Computed values

Within r2SCAN+rVV10 with HSE06 band edges, N$_{\mathrm{Te}}$ in monoclinic Cd$_{2}$Mg$_{2}$Se$_{3}$Te in C2, #5 (remark: further charges may be stable) is found to have an unpaired-spin count for q = 0 of 1 and an unpaired-spin count for q = -1 of 0.00.

Within hybrid DFT (HSE06), In$_{\mathrm{Cd}}$ in triclinic CdCON$_{2}$H$_{4}$Cl$_{2}$ in P$\bar{1}$, #2 (remark: further charges may be stable) is found to have a (+/-) thermodynamic transition level above the valence band edge of 3.51 eV and a (+/-) thermodynamic transition level below the conduction band edge of 1.74 eV.

Zn on W's site in 2H-WS2 in P63/mmc was studied in hybrid DFT (HSE06) (remark: further charges may be stable), where its zero-phonon line for hole capture in charge state -2 equals 1.14 eV, its lattice relaxation energy for hole capture by the -2 charge state equals 0.06 eV, its emission maximum assuming radiative hole capture by a center of charge -2 equals 1.08 eV and its photoluminescence linewidth at 300 K for recombination of a valence-band hole with the defect in charge state -2 equals 0.13 eV.

Within DFT (r2SCAN), the (Te$_{\mathrm{As}}$ + V$_{\mathrm{As}}$) complex in zinc-blende gallium monoarsenide (remark: Te_As–v_As can rearrange into a lower defect) is found to have a metastable (2+/+) thermodynamic transition level above the valence band edge of 0.40 eV.